First-principles data

polar orthorhombic HfO₂ doped with 3.12% Mg (cation-site basis) with both compensating (1.56%) and uncompensated (1.56%) vacancies on the O sites (zero external stress, single Hf₃₁MgO₆₂ SQS cell, concerted ferroelectric switching by O migration across the cation layers via Pbcm) was studied in r2SCAN+rVV10 (remark: not checked against measurements), where its ΔEsw (switching barrier) equals 158.8 meV per formula unit, its energy of the switched state referenced to the as-built state, dopants staying on the same sites equals 10.2 meV per formula unit and its Psp (half the switching charge along c) equals 66.7 μC/cm2.